Calculated properties

1. intermetallic Li2Nb5Pd in P4/nmm, No. 129: DFT-PBEsol logarithmic average phonon frequency ω_log 14.2 meV, London magnetic penetration depth of the defect-free crystal 57 nm, clean-limit coherence length 38 nm, Fermi-surface variation of the superconducting energy gap Δ 64 %, product λ⟨ω²⟩ of EPC constant and mean square phonon frequency 283 meV²
2. bismuth thorium telluride (BiTh3Te2) in P-3m1, No. 164: DFT-PBEsol logarithmic average phonon frequency ω_log 11.1 meV, product λ⟨ω²⟩ of EPC constant and mean square phonon frequency 25 meV²
3. TaBS in P-3m1, No. 164: DFT-r2SCAN logarithmic average phonon frequency ω_log 25.2 meV, λ⟨ω²⟩ (r2SCAN) 514 meV²
4. beryllium titanium nitride (Be3TiN3) in P6_3/mmc, No. 194, spin-orbit: if heavy: DFT-r2SCAN logarithmic average phonon frequency ω_log 29.5 meV, clean-limit London penetration depth (r2SCAN, with any spin-orbit correction) 61 nm, ξ_clean (r²SCAN, incl. spin-orbit coupling correction, if any) 71 nm, superconducting gap variation across the Fermi surface (r2SCAN, SOC-corrected where applicable) 44 %, λ⟨ω²⟩ (r2SCAN, with any SOC correction) 954 meV²
5. scandium monotelluride in P4/nmm, No. 129: DFT-PBEsol logarithmic average phonon frequency ω_log 11.5 meV, London magnetic penetration depth of the defect-free crystal 64 nm, clean-limit coherence length 1278 nm, product λ⟨ω²⟩ of EPC constant and mean square phonon frequency 99 meV²
6. yttrium zirconium nitride (YZr2N3) in P4/nmm, No. 129: DFT-PBEsol logarithmic average phonon frequency ω_log 29.7 meV, London magnetic penetration depth of the defect-free crystal 42 nm, clean-limit coherence length 94 nm, Fermi-surface variation of the superconducting energy gap Δ 87 %, product λ⟨ω²⟩ of EPC constant and mean square phonon frequency 979 meV²
7. Pd5BH4 in C2/m, No. 12: DFT-PBEsol logarithmic average phonon frequency ω_log 18.3 meV, London magnetic penetration depth of the defect-free crystal 41 nm, clean-limit coherence length 1390 nm, product λ⟨ω²⟩ of EPC constant and mean square phonon frequency 1464 meV²
8. aluminum diboride in P6/mmm, No. 191: DFT-PBEsol logarithmic average phonon frequency ω_log 48.0 meV, London magnetic penetration depth of the defect-free crystal 26 nm, clean-limit coherence length 1027 nm, Fermi-surface variation of the superconducting energy gap Δ 104 %, product λ⟨ω²⟩ of EPC constant and mean square phonon frequency 1471 meV²
9. scandium zirconium nitride (Sc3ZrN3) in Cm, No. 8, spin-orbit: if heavy: DFT-r2SCAN logarithmic average phonon frequency ω_log 38.0 meV, λ⟨ω²⟩ (r2SCAN, with any SOC correction) 631 meV²
10. Sc2Mg3Ti2B12N in R3m: DFT-r2SCAN logarithmic average phonon frequency ω_log 59.1 meV, λ_L (clean limit, r2SCAN) 58 nm, clean-limit coherence length (r2SCAN) 393 nm, Fermi-surface variation of the superconducting energy gap Δ calculated with r2SCAN 393 %, λ⟨ω²⟩ (r2SCAN) 1769 meV²
11. intermetallic LaBi2 in C2/m, No. 12: DFT-PBEsol logarithmic average phonon frequency ω_log 8.1 meV, London magnetic penetration depth of the defect-free crystal 50 nm, clean-limit coherence length 6101 nm, product λ⟨ω²⟩ of EPC constant and mean square phonon frequency 36 meV²
12. ordered Na0.5Li0.5C6 in Immm, No. 71, spin-orbit: if heavy: DFT-r2SCAN logarithmic average phonon frequency ω_log 92.8 meV, clean-limit London penetration depth (r2SCAN, with any spin-orbit correction) 43 nm, ξ_clean (r²SCAN, incl. spin-orbit coupling correction, if any) 497 nm, superconducting gap variation across the Fermi surface (r2SCAN, SOC-corrected where applicable) 16 %, λ⟨ω²⟩ (r2SCAN, with any SOC correction) 7208 meV²
13. intermetallic La2Y in P6_3/mmc, No. 194: DFT-PBEsol logarithmic average phonon frequency ω_log 7.6 meV, London magnetic penetration depth of the defect-free crystal 84 nm, clean-limit coherence length 15 nm, Fermi-surface variation of the superconducting energy gap Δ 34 %, product λ⟨ω²⟩ of EPC constant and mean square phonon frequency 103 meV²
14. scandium titanium carbide (Sc2TiC3) in P-3m1, No. 164, spin-orbit: if heavy: DFT-r2SCAN logarithmic average phonon frequency ω_log 42.6 meV, clean-limit London penetration depth (r2SCAN, with any spin-orbit correction) 43 nm, ξ_clean (r²SCAN, incl. spin-orbit coupling correction, if any) 132 nm, superconducting gap variation across the Fermi surface (r2SCAN, SOC-corrected where applicable) 73 %, λ⟨ω²⟩ (r2SCAN, with any SOC correction) 1181 meV²
15. intermetallic TiVTc2 in Fm-3m, No. 225: DFT-PBEsol logarithmic average phonon frequency ω_log 25.2 meV, London magnetic penetration depth of the defect-free crystal 34 nm, clean-limit coherence length 985 nm, product λ⟨ω²⟩ of EPC constant and mean square phonon frequency 300 meV²
16. La6YCd in R32: DFT-PBEsol (remark: relaxed again into space group Fm-3m) logarithmic average phonon frequency ω_log 7.1 meV, London magnetic penetration depth of the defect-free crystal 86 nm, clean-limit coherence length 37 nm, Fermi-surface variation of the superconducting energy gap Δ 17 %, product λ⟨ω²⟩ of EPC constant and mean square phonon frequency 67 meV²
17. Tc3N in P-6m2, spin-orbit: if heavy: DFT-r2SCAN logarithmic average phonon frequency ω_log 28.3 meV, clean-limit London penetration depth (r2SCAN, with any spin-orbit correction) 42 nm, ξ_clean (r²SCAN, incl. spin-orbit coupling correction, if any) 197 nm, superconducting gap variation across the Fermi surface (r2SCAN, SOC-corrected where applicable) 52 %, λ⟨ω²⟩ (r2SCAN, with any SOC correction) 629 meV²
18. intermetallic Y2Co3Al9 in Cmcm, No. 63: DFT-PBEsol logarithmic average phonon frequency ω_log 24.0 meV, product λ⟨ω²⟩ of EPC constant and mean square phonon frequency 230 meV²
19. Ti3P2Se in P63/mmc: DFT-r2SCAN logarithmic average phonon frequency ω_log 20.9 meV, λ⟨ω²⟩ (r2SCAN) 193 meV²
20. Pd3BH in R3c: DFT-r2SCAN logarithmic average phonon frequency ω_log 15.7 meV, λ_L (clean limit, r2SCAN) 45 nm, clean-limit coherence length (r2SCAN) 1382 nm, λ⟨ω²⟩ (r2SCAN) 821 meV²
21. dimolybdenum boride in I4/m, No. 87: DFT-PBEsol logarithmic average phonon frequency ω_log 24.8 meV, London magnetic penetration depth of the defect-free crystal 49 nm, clean-limit coherence length 33 nm, Fermi-surface variation of the superconducting energy gap Δ 41 %, product λ⟨ω²⟩ of EPC constant and mean square phonon frequency 675 meV²
22. intermetallic TiNb3 in Immm, No. 71: DFT-PBEsol logarithmic average phonon frequency ω_log 14.5 meV, London magnetic penetration depth of the defect-free crystal 48 nm, clean-limit coherence length 12 nm, Fermi-surface variation of the superconducting energy gap Δ 22 %, product λ⟨ω²⟩ of EPC constant and mean square phonon frequency 397 meV²
23. intermetallic CaAl3 in R-3m, No. 166: DFT-PBEsol logarithmic average phonon frequency ω_log 19.1 meV, London magnetic penetration depth of the defect-free crystal 56 nm, clean-limit coherence length 520 nm, Fermi-surface variation of the superconducting energy gap Δ 39 %, product λ⟨ω²⟩ of EPC constant and mean square phonon frequency 264 meV²
24. vanadium disilicide in Ccce, No. 68, spin-orbit: if heavy: DFT-r2SCAN logarithmic average phonon frequency ω_log 32.9 meV, clean-limit London penetration depth (r2SCAN, with any spin-orbit correction) 98 nm, ξ_clean (r²SCAN, incl. spin-orbit coupling correction, if any) 568 nm, λ⟨ω²⟩ (r2SCAN, with any SOC correction) 499 meV²
25. intermetallic RaThHg2Pb2 in P-6m2, No. 187: DFT-PBEsol logarithmic average phonon frequency ω_log 6.9 meV, product λ⟨ω²⟩ of EPC constant and mean square phonon frequency 7 meV²
26. ordered Sr0.25Ca0.75AlSi in P-6m2, No. 187: DFT-PBEsol logarithmic average phonon frequency ω_log 7.5 meV, London magnetic penetration depth of the defect-free crystal 78 nm, clean-limit coherence length 33 nm, Fermi-surface variation of the superconducting energy gap Δ 76 %, product λ⟨ω²⟩ of EPC constant and mean square phonon frequency 235 meV²
27. Pd2PbBi4 in I4/mmm: DFT-PBEsol logarithmic average phonon frequency ω_log 5.7 meV, London magnetic penetration depth of the defect-free crystal 46 nm, clean-limit coherence length 171 nm, Fermi-surface variation of the superconducting energy gap Δ 37 %, product λ⟨ω²⟩ of EPC constant and mean square phonon frequency 46 meV²
28. copper hydride (Cu3H2) in R-3c, No. 167: DFT-PBEsol logarithmic average phonon frequency ω_log 36.2 meV, London magnetic penetration depth of the defect-free crystal 45 nm, clean-limit coherence length 37 nm, Fermi-surface variation of the superconducting energy gap Δ 56 %, product λ⟨ω²⟩ of EPC constant and mean square phonon frequency 3130 meV²
29. In2SbTe4 in R-3m, No. 166: DFT-PBEsol logarithmic average phonon frequency ω_log 7.1 meV, London magnetic penetration depth of the defect-free crystal 74 nm, clean-limit coherence length 1314 nm, product λ⟨ω²⟩ of EPC constant and mean square phonon frequency 41 meV²
30. B32 LiZn, spin-orbit: if heavy: DFT-r2SCAN logarithmic average phonon frequency ω_log 16.8 meV, clean-limit London penetration depth (r2SCAN, with any spin-orbit correction) 29 nm, ξ_clean (r²SCAN, incl. spin-orbit coupling correction, if any) 1792 nm, λ⟨ω²⟩ (r2SCAN, with any SOC correction) 258 meV²
31. LiBe in Fd-3m, spin-orbit: if heavy: DFT-r2SCAN logarithmic average phonon frequency ω_log 36.4 meV, clean-limit London penetration depth (r2SCAN, with any spin-orbit correction) 30 nm, ξ_clean (r²SCAN, incl. spin-orbit coupling correction, if any) 209 nm, superconducting gap variation across the Fermi surface (r2SCAN, SOC-corrected where applicable) 19 %, λ⟨ω²⟩ (r2SCAN, with any SOC correction) 918 meV²
32. intermetallic Be2Al in Fd-3m, No. 227, spin-orbit: if heavy: DFT-r2SCAN logarithmic average phonon frequency ω_log 37.7 meV, clean-limit London penetration depth (r2SCAN, with any spin-orbit correction) 30 nm, ξ_clean (r²SCAN, incl. spin-orbit coupling correction, if any) 125 nm, superconducting gap variation across the Fermi surface (r2SCAN, SOC-corrected where applicable) 13 %, λ⟨ω²⟩ (r2SCAN, with any SOC correction) 1221 meV²